Computed values

At the HSE06 level, Sn3WO6 [P21/m] shows a V/N of 18 Å³/atom. At the r²SCAN level, SrLaZnTl [Cmcm] shows a bulk modulus B of 30 GPa. According to HSE06, LaSiAsPH [Pca21] has a calculated band-gap energy of 1.0 eV. At the r²SCAN level, TaSi2N4 [P6_3/mmc] shows a calculated density of 6.44 g cm⁻³, a decomposition energy ΔEd (compound minus competing phases) of 104 meV atom⁻¹ and a cohesive energy per atom of 6.39 eV per atom. According to r2SCAN+rVV10, SiCH3 [P-3] has a bulk modulus B of 28 GPa. At the r²SCAN level, ZrWRe2N6 [R3] shows a calculated density of 10.80 g cm⁻³, a decomposition energy ΔEd (compound minus competing phases) of 310 meV atom⁻¹, a cohesive energy per atom of 6.16 eV per atom and a DOS(EF) of 0.38 per eV per atom. According to rev-vdW-DF2, Be2B3C2N7 [P1] has a heat of formation of -0.9 eV per atom. According to r2SCAN+U, Reuss's bound at 300 K, CaMn4O5 [P-1] has a Reuss bound on the bulk modulus at room temperature calculated with r²SCAN+U of 140.4 GPa.